Computed values

Q: What does LDA + Kubo-Greenwood on PBEsol geometries give for randomly placed interstitial H atoms in Al3Sc [Pm-3m] (12.0 per 100 lattice sites, begun on the site that a learned potential chose, atoms at rest, averaged over directions) (remark: not checked against measurements; the interstitials may not be on their most stable site; another site could change it twofold or more)?
A: The residual resistivity is 36.0 μΩ cm and the residual resistivity per defect concentration is 3.0 μΩ cm per % of sites.

Task: estimate the PBE0-D3(BJ)//ωB97X-D3(BJ) result for the gas-phase dissociation SiBr(OMe)2 → Si(OMe)2 + Br (remark: not checked against measurements).
Answer: bond dissociation energy at 0 K 2.24 eV

Q: What does transition-state theory with Eckart tunneling on PW6B95-D3(BJ)//ωB97X-D3(BJ) give for the gas-phase reaction MoH2Cp2 + Si(O)(OSiH3)2 → MoH(OSiH(OSiH3)2)Cp2 (second reactant: a molecular model of a silanone, which is an Si=O; surface modeled: silica) (remark: not checked against measurements; overstated, as the saddle lies below the reactants)?
A: The log10 of the rate constant in cm³ molecule⁻¹ s⁻¹ (100 °C, high-pressure limit) is -10.6, the log10 of the rate constant in cm³ molecule⁻¹ s⁻¹ (200 °C, high-pressure limit) is -11.8, the log10 of the rate constant in cm³ molecule⁻¹ s⁻¹ (300 °C, high-pressure limit) is -12.5 and the log10 of the rate constant in cm³ molecule⁻¹ s⁻¹ (400 °C, high-pressure limit) is -13.0.

Q: What does DFT (r2SCAN) give for an added O atom (bonded to 3 Al at 1.75 to 1.91 Å; 3.5 Å into the amorphous Al2O3 from the electrode's outer plane) at interstitial O (3.5 Å into the amorphous Al2O3 from the electrode's outer plane) in a stack of metal-insulator-metal stack (amorphous Al$_2$O$_3$, Mo(110) electrodes, O excess of 6.2 atoms/nm²) (remark: one small model of the interface; the stack has a lower, rebuilt form; includes a wider rearrangement of the stack)?
A: The Bader charge of O (ground state) is -1.72 e and the gain of electrons on the atom with a core hole (in the bands within about 1 eV of the Fermi level) is 0.00.

Q: What does DFT (r2SCAN) give for a regular Si-Si bond near the interface of Si4O5N2 on Si(001) (0.1 Å into the amorphous Si4O5N2 from interface 2, total charge +1, reaction: Si-H-Si → Si-Si + H on a nearby anion) (remark: one path at one site in one model; an end point may not be fully relaxed; more than one step, with one saddle converged; the path dips below its start; the products have a lower arrangement; only H's modes are counted; not checked against measurements)?
A: The zero-point correction to the forward barrier (with hydrogen) is -0.142 eV, the zero-point correction to the forward barrier (with deuterium) is -0.100 eV, the zero-point correction to the reverse barrier (with hydrogen) is -0.185 eV, the zero-point correction to the reverse barrier (with deuterium) is -0.131 eV, the zero-point correction to the reaction energy (with hydrogen) is 0.043 eV and the zero-point correction to the reaction energy (with deuterium) is 0.030 eV.

Task: estimate the DFT (r2SCAN) result for an O atom (bonded to 2 In, 1 Ga and 1 Zn; 3.01 Å from the defect) at interstitial H (charge +1; as a hydroxyl; nearest metals In at 2.5 Å, Ga at 2.7 Å, In at 2.7 Å, In at 2.8 Å and In at 3.1 Å) in amorphous In-Ga-Zn-O (In:Ga:Zn = 2:1:1) (remark: not checked against measurements; a learned potential made the glass; without the cell's charged background, about 0.2 eV higher per unit of positive charge; with the core hole its sign may differ).
Answer: initial-state O 1s binding-energy shift (relative to its element's mean in the defect-free film) 0.38 eV and initial-state O 1s binding-energy shift (relative to the same atom without the defect) 0.08 eV

Q: What does rev-vdW-DF2 give for the bond scission of adsorbed Al(CH$_3$)F$_2$ that gives AlF$_2$* and CH$_3$* on the Al-terminated (100) surface of RuAl?
A: The Al-C distance in the transition state (breaking bond) is 3.11 Å, the magnitude of the transition state's imaginary frequency (rigid slab) is 82 cm-1, the net Bader charge on the adsorbate in the transition state is -1.54 e and the zero-point correction to the forward barrier is -0.02 eV.

Task: estimate the HSE06 on r2SCAN geometries result for a Zn atom (bonded to 4 O; to 5 O without the defect; 3.44 Å from the defect) at an O vacancy (charge 0; the missing O was bonded to 2 In and 1 Zn; nearest metals In at 1.6 Å, In at 1.9 Å, Zn at 3.4 Å, Zn at 3.4 Å and Zn at 3.5 Å) in a-InGaZnO$_4$ (low density, 5.53 g/cc) (remark: such values missed their lab check; a learned potential made the glass).
Answer: quadrupole coupling C_Q of ⁶⁷Zn -24.4 MHz

Task: estimate the ωB97M-V/C-PCM//B3LYP-D4 result for the aqueous cleavage of the Si-Ge bond of Si(SiH3)2(OH)-GeH3 (a cluster model of SiGe) by HF2⁻ (3 further explicit waters, etchant at 1 mol/L, associative path) (remark: this method missed its lab check; the change with temperature is unreliable; rough, as its top isn't a saddle; ωB97M-V's barriers for Ge and SiGe are far above those from measured etch rates).
Answer: log10 of the Eyring rate per bond in s⁻¹ (80 °C, 1 mol/L of etchant) 2.5

Q: What does rev-vdW-DF2//r2SCAN+rVV10 give for monolayer MoS2, after adsorbing 2.9 H per nm² (1.40 nm² cell)?
A: The shift of the vacuum level from the unmodified surface (against the potential deep in the slab) is -0.12 eV.

Task: estimate the r2SCAN+rVV10 result for the reaction O-[C4H12NSi]* + MoO2Br2 → O-MoOBr2(O[C4H12NSi])* at a full inhibitor layer of bis(dimethylamino)dimethylsilane (bound by SiMe2(NMe2)2 + H* → SiC4H12N* + C2H7N; 2.1 per nm²), less one molecule per cell, on a-SiO$_2$ with an OH site density of 4.1 sites/nm² (supercell area of 1.45 nm²) (remark: not checked against measurements; an unconfirmed saddle; one patch of a glass that a learned potential made; the reference layer relaxed to a lower form; the slab has a lower form).
Answer: transition-state energy (relative to the separated reactants) 0.87 eV and activation barrier (from the adsorbed state) 1.65 eV

Task: estimate the B2GP-PLYP-D3(BJ)//ωB97X-D3(BJ) result for the AlCl(NC4H8) + Cl⁺ + 2e⁻ channel in the electron ionization of gas-phase AlCl2(NC4H8) (ligand: pyrrolidino) (remark: not checked against measurements).
Answer: thermochemical threshold energy at 0 K 17.94 eV